{"formula": "amorphous In2O3", "case": "In atom (bonded to 5 O; to 6 O without the defect; 2.33 Å from the defect) at an O vacancy (charge 0; the missing O was bonded to 3 In; nearest metals In at 1.9 Å, In at 2.0 Å, In at 2.3 Å, In at 2.5 Å and In at 3.4 Å)", "xc": "DFT (r2SCAN)", "remark": "such values missed their lab check, which had only other elements; a learned potential made the glass; it may ionize in a larger cell; includes a lasting rearrangement of the glass; the sign means little, as η is near 1", "quadrupole coupling C_Q of ¹¹⁵In [MHz]": 205, "field-gradient asymmetry η": 0.96}
{"formula": "near-interface V_Ga for SiO2 on polar-face GaN", "case": "6.0 Å into the GaN from interface 1, the Ga face, (0001), of GaN against SiO2, at a site bonded to 4 N, Fermi level at the VBM of GaN, against α-Ga", "xc": "DFT (r2SCAN)", "remark": "one site in one model; not checked against measurements", "formation energy (charge 0) [eV]": 7.38, "formation energy (charge -1) [eV]": 8.33}